Calculated properties

According to HSE06 hybrid DFT, the Hf_In-Vac_Ga complex in indium gallium zinc oxide in P2/m, #10 (Ga and Zn ordered in rows, charge -1, spin 1/2, on the In site with 6 O at a mean 2.19 Å, about C1 symmetry, nucleus: Ga with 5 O at 1.80 to 2.17 Å, 2.17 Å from the atom with the most spin) (remark: the isotropic part lacks core polarization) has a principal value of A(⁶⁹Ga) closest to zero of -45.0 MHz, an intermediate-magnitude principal value of the ⁶⁹Ga hyperfine tensor of -45.7 MHz and a ⁶⁹Ga A-tensor eigenvalue of largest magnitude of -47.9 MHz.
According to DD-PBE0, interstitial hydrogen in amorphous In₂O₃ (remark: a learned potential made the glass; not checked against measurements; in r2SCAN it would probably ionise first at some sites; a larger cell would probably lower r2SCAN's barrier at some sites) has a SD over sites of the lowest one-hop barrier, H moving among the metal atoms, q = -1 of 0.46 eV.
According to DD-PBE0 on HSE06 geometries, a Ga_Sn center in cassiterite (stannic oxide) (charge +1, spin 1, about C2v symmetry, nucleus: Ga with 6 O at 1.90 to 2.21 Å, part of the defect, 2.21 Å from the atom with the most spin) (remark: the isotropic part lacks core polarization) has an isotropic hf interaction constant a of ⁶⁹Ga of -27.0 MHz and a b(⁶⁹Ga) (axial hf term, A∥ = a + 2b) of 0.63 MHz.
At the optB88-vdW//r2SCAN+rVV10 level, the reaction Mo(cht)(CO)3 → Mo(cht)(CO)2* + CO (Mo(cht)(CO)3 = tricarbonyl(cycloheptatriene)molybdenum) at a full inhibitor layer of acetylacetone (enol) (bound by Hacac + OH* → C5H7O2* + H2O; 3.6 per nm²) on non-crystalline Al₂O₃ with 7.2 surface OH groups per square nanometer (cell footprint 1.11 nm²) (remark: not checked against measurements; a surface atom is drawn up, over an unknown barrier; an unconfirmed saddle; one patch of a glass that a learned potential made; the slab has a lower form) shows a ΔE‡ relative to the separated reactants of 1.72 eV, an activation energy E_a referenced to the adsorbed state of 2.57 eV and a ΔE‡ shift of the TS level by the inhibitor (inhibited − uninhibited, best site on each) of 1.57 eV.
At the r2SCAN+rVV10 level, a neutral In atom on Al's site in H-covered AlN(0001)-2×2 with N adatoms (calculated in a cell of 1.00 square nanometers) shows a change in the cell's outward dipole (with In in the top atomic layer (a covered site), from the slab with In in the fifth atomic layer) of 0.01 e Å, a change in the cell's outward dipole (with In in the top atomic layer (a site that bears an adatom), from the slab with In in the fifth atomic layer) of 0.02 e Å and a change in the cell's outward dipole (with In in the third atomic layer, from the slab with In in the fifth atomic layer) of 0.04 e Å.
According to r2SCAN+rVV10//rev-vdW-DF2, the reaction 3 MoO2I2(g) → Mo(s) + 2 MoOI3(g) + 2 O2(g) (remark: this method missed its lab check, putting depositions too far uphill) has a ΔE_rxn (electronic) of 9.52 eV, a Gibbs reaction energy at 200 °C, all gases at 1 bar each of 8.66 eV, a Gibbs reaction energy at 300 °C, all gases at 1 bar each of 8.48 eV and a Gibbs reaction energy at 400 °C, all gases at 1 bar each of 8.31 eV.
According to HSE06 on r2SCAN geometries, Sn dopant on the Si lattice site at the Shockley partial with 30° between its line and Burgers vector in elemental silicon in Fd3̄m, #227 (Burgers vector 1/6⟨112⟩, line along ⟨110⟩, glide plane (111), core structure: glide set, with its core atoms paired along the line, one defect per 15.4 Å of line) (remark: the same calculation in r2SCAN missed its lab check) has a segregation energy to the dislocation for charge state 0, sign chosen so that positive means attraction of 0.33 eV.
According to RPBE, Si substituting for Al at the Σ3 (112)[11̄0] symmetric tilt grain boundary in RuAl with the CsCl structure (solute concentration at the boundary of 1 atom/0.87 nm²) (remark: not checked against measurements) has a Rice-Wang change in cleavage work per impurity atom (negative when embrittling), impurity at its minimum-energy site on either cleaved surface of -0.23 eV.
At the r2SCAN meta-GGA level, an In atom (bonded to 5 O; 2.99 Å from the defect) at interstitial H (charge -1; as H on metal; nearest metals In at 1.9 Å, In at 1.9 Å, In at 2.8 Å, In at 3.0 Å and In at 3.3 Å) in amorphous indium-gallium oxide (2:1 In:Ga) (remark: not checked against measurements; a learned potential made the glass; usually not the lowest form at this charge; includes a lasting rearrangement of the glass; without the cell's charged background, about 0.2 eV higher per unit of positive charge; with the core hole its sign may differ) shows an In 1s BE shift (initial state only) vs. mean In BE of the defect-free film of -0.11 eV and an initial-state contribution to the In 1s binding energy shift, referenced to the same atom with no defect present of -0.18 eV.
According to PBEsol + a wind-force scattering model, the Mo solute–vacancy exchange jump into a neighboring Rh site of metallic rhodium in Fm3̄m, #225 (d = 2.69 Å, Δ(x, y, z) = (0, 0.5, 0.5) in fractional coordinates) (remark: the same calculation in r2SCAN missed its lab check; its sign is often wrong in transition metals) has an electron-wind coefficient K = Z*_wind ρ for current along the jump (negative for a push along the electron flow) of 142 uOhm cm.
At the optB88-vdW//rev-vdW-DF2 level, the reaction CH3CH(CH3)NC(CH3)NC(CH3)CH3* → CH3CH(CH3)NC(CH3)NC(CH2)CH3* + H* on Ni-terminated δ-Ni2Si(100) (axes b < a < c) (remark: the same calculation in rev-vdW-DF2 missed its lab check) shows an activation energy from the adsorbed reactant of 0.64 eV and an apparent activation barrier, referenced to the gas-phase reactant of -1.83 eV.
At the scalar-relativistic ωB97M-V level, an isolated pair of neutral Cr and Te atoms (lowest electronic state found, relative to the separate atoms) (remark: not checked against measurements) shows an interatomic potential at 1.3 Å of 48.39 eV, an interatomic potential at 1.4 Å of 31.74 eV, an interatomic potential at 1.5 Å of 20.82 eV, an interatomic potential at 1.6 Å of 13.06 eV, an interatomic potential at 1.8 Å of 4.119 eV and an interatomic potential at 2 Å of 0.039 eV.
At the scalar-relativistic r2SCAN level, a two-atom system of uncharged Al and Cr in free space (μ < 0 if Cr is δ−, lowest-energy electronic solution found) shows a dipole moment at a separation of 0.15 Å of -1.92 D, a dipole moment at a separation of 0.2 Å of 1.77 D, a dipole moment at a separation of 0.25 Å of 2.22 D, a dipole moment at a separation of 0.3 Å of 2.65 D, a dipole moment at a separation of 0.35 Å of 5.47 D and a dipole moment at a separation of 0.4 Å of 5.27 D.
At the LAK on r2SCAN geometries level, InGaZnO4 (R3m) with Ge on 25% of the Ga sites (3.1×10²¹ cm⁻³) (crystal with Ga and Zn in separate layers, periodic array of neutral dopants, at the undoped r2SCAN lattice, no spin-orbit coupling) (remark: the same calculation in HSE06 missed its lab check; the Fermi level is uncertain) shows a height of the Fermi level above the valence band top of 3.756 eV and an energy upshift ΔE of the fundamental absorption edge of 1.782 eV.
According to r2SCAN ΔSCF, an In atom (neighbours O at 1.99, 2.09, 2.15, 2.17 and 2.23 Å; nearest metal Zn at 2.93 Å; 2.33 Å from the defect) at an O vacancy (charge +2; the missing O was bonded to 3 In and 1 Zn; nearest metals In at 2.3 Å, In at 2.3 Å, Zn at 2.6 Å, In at 2.6 Å and In at 3.7 Å) in amorphous In-Ga-Zn-O (In:Ga:Zn = 5:1:3) (remark: not checked against measurements; a learned potential made the glass; without the cell's charged background, about 0.2 eV higher per unit of positive charge) has an In 3d core-level binding energy shift relative to the In average in the defect-free film of 0.10 eV.
At the ωB97M-V/SMD//B3LYP-D4 level, the second transition state in the aqueous cleavage of the Si-O bond of Si(OH)2-O in the ring Si(OH)2O(Si(OH)2O)2 (a cluster model of strained SiO2) by HF (3 further explicit waters, etchant at 1 mol/L, associative path; at this point: Si-O breaks and H transfer) shows a Si(central)–O(leaving) Wiberg index of 0.41, a net atomic charge of the silicon centre from intrinsic atomic orbitals of 1.92 e and a partial charge on the leaving oxygen from intrinsic atomic orbital analysis of -0.94 e.
According to r2SCAN meta-GGA, interstitial O at the coincidence interface of RuAl(110) with N-terminated TiN(111) (one solute atom per 1.64 nm², matched at 13:21 surface cells, rotated by 11.3°, TiN strained by 1.7% and -1.2%) (remark: not checked against measurements; an idealized interface, with no sites tried inside the TiN; the host has moments that may be an artifact) has a surface segregation energy of an interstitial solute from bulk RuAl onto the TiN fracture surface (< 0 when bound) of 0.17 eV.
At the DFT (PBEsol) level, the polar Pca2₁ phase of ZrO₂ with 6.25 cat.% Y and compensating vacancies on 1.56% of O sites (uniform switching with polar-spacer interchange, (111) film, ε_biax = +1%, one quasirandom Zr₃₀Y₂O₆₃ cell) (remark: the same calculation in r2SCAN+rVV10 missed its lab check; real films switch at far lower fields) shows an intrinsic coercive field from the maximum slope of the switching path, forward of 6.6 MV/cm and an intrinsic coercive field for backward switching, from the steepest slope of the energy path of 4.6 MV/cm.
At the B2GP-PLYP-D3(BJ)//ωB97X-D3(BJ) level, the gas-phase dissociation SiOBr2 → SiBr2 + O (remark: not checked against measurements) shows a BDE(0 K) of 5.46 eV.
According to DD-RSH-CAM, a Na_Si center in ordered Ge₀.₂₅Si₀.₇₅ in P4̄m2, #115 (ordered alloy, Wyckoff position 2g with 2 Si and 2 Ge neighbors at an average distance of 2.38 Å) has a Na–Si nearest-neighbour bond length for charge +1 of 2.69 angstrom, an off-center displacement of Na (charge state +1) of 0.76 angstrom, a Na–Si nearest-neighbour bond length for charge 0 of 2.67 angstrom, an off-center displacement of Na (charge state 0) of 0.76 angstrom, a Na–Si nearest-neighbour bond length for charge -1 of 2.73 angstrom and an off-center displacement of Na (charge state -1) of 1.04 angstrom.
At the B2GP-PLYP-D3(BJ)//ωB97X-D3(BJ) level, the appearance of Ga⁺ from gas-phase GaCl under electron impact (co-products: Cl + 2 e⁻) (remark: not checked against measurements) shows a 0 K thermochemical limit for the reaction of 10.69 eV.
At the r2SCAN ΔSCF on r2SCAN+rVV10 geometries level, a C atom (in a molecule with no bond to the surface; bonded to 3 H and N; one of 6 alike) of intact adsorbed ZrCp(NMe2)3 on non-crystalline SiO₂ carrying 4.1 OH per nm² of surface (at a coverage of 0.69/nm²) (remark: not checked against measurements; one small patch, and a learned potential made the glass; the surface is metastable, as it has a lower form; at best metastable, as a reacted form is lower) shows a C 1s binding energy shift with respect to C bound to 3 H and one N in gas-phase CpZr(NMe2)3 of 0.53 eV, an initial-state part of the C 1s shift (relative to C bonded to 3 H and N in gaseous ZrCp(NMe2)3) of 1.00 eV and a final-state (screening) part of the C 1s shift (relative to C bonded to 3 H and N in gaseous ZrCp(NMe2)3) of -0.47 eV.
At the r2SCAN on r2SCAN+rVV10 geometries level, the reaction Si-C + NH3 → Si-NH2 + H-C of one molecule with one Si-C bond in hydrogenated amorphous silicon carbide (a-SiC:H, 42 at.% H, Si₄₀C₄₄H₆₀ cell) (3-bond average, typical sites) (remark: the same calculation in r2SCAN+rVV10 missed its lab check on reaction energies; the glass is a bond-switching model) shows a product-state energy with the free molecule plus empty glass as the zero of energy (negative = more stable) of 2.07 eV.
According to r2SCAN+rVV10, the ligand transfer F* + Sn(acac)2 → acac* + SnF(acac), which hands acac to a top Al atom (originally bonded to 5 F) on 5-fold site of α-AlF₃(011̄2) (simulation cell with a 1.92 nm² cross-section parallel to the surface) (remark: not checked against measurements) has a reaction energy at infinite separation of both reactants and products of -1.49 eV, an energy of the adsorbed product state with respect to the separated reactants of -2.62 eV and an E_des(product) of 1.13 eV.